DFT results

[evGW@r2SCAN] Al2Zn3Se6 (R3, #146): calculated E_g = 3.52 eV
[BEEF-vdW] In2Sc2P3F3 (C2, #5), -3% uniaxial strain along [010]: calculated smallest direct gap = 0.697 eV